Simulation summary

HISS predicts that Ag substituting for Pd in BaPd2Al3 (P6/mmm) (1 in 12) has an electronic density of states near the Fermi level (within about 0.4 eV) of 0.494 states/eV per atom. GGA-PBEsol gives TiV5Mn4 (P4/mmm) a bulk modulus B of 230 GPa. BEEF-vdW gives TaW2S5Se (Cm) an electronic density of states near the Fermi level (within about 0.4 eV) of 0.401 states/eV per atom. PET-OMat-S (machine-learned potential) predicts that Mn3Al9Ga (Cm) (close pair) has an energy change ΔE on forming the pair from isolated defects of -0.019 eV. r²SCAN gives the point defect Au(Pt) in Ru4Pt (P6_3/mmc) (16.7% Au substitution) a lattice parameter a of 2.721 Å, a unit-cell parameter c of 21.74 Å, a mean dopant–neighbour distance over the 12 closest atoms of 2.767 Å and a volume change per atom of 0.532 %. r²SCAN-L gives Ti3Pt3Ge2Si (P-62m) (remark: doubtful: the average over energy may be far from the value at the Fermi level itself, and can even change the other way) an electronic density of states near the Fermi level (within about 0.4 eV) of 0.662 states/eV per atom. HSE gives the point defect Ni(Al) in Al6Ge5 (R-3c) (1 of 24 replaced) a substitutional energy of 1.03 eV. GGA-PBEsol predicts that Ba6PN2(010) (C2/m) (t_film = 8.2 Å) has a surface energy σ of 0.26 J/m^2. r²SCAN gives K2TlPO4(100) (Imm2) (t_film = 14.2 Å) an E_vac − E_CBM of 2.40 eV. r²SCAN predicts that the point defect Ba(Sr) in SrY3Zn4 (P4/mmm) (1 of 4 replaced) has a lattice parameter a of 5.164 Å, a unit-cell parameter c of 7.256 Å, a mean dopant–neighbour distance over the 14 closest atoms of 3.456 Å and a volume change per atom of 0.959 %. TM predicts that Pd2AuSi4 (R-3m) has an electronic density of states near the Fermi level (within about 0.2 eV) of 0.295 states/eV per atom. r²SCAN gives the neutral point defect Cd(i) in ordered Cd0.25Zn0.75S0.75Te0.25 (Cm) (32-atom supercell) a largest displacement of a host atom of 1.359 Å.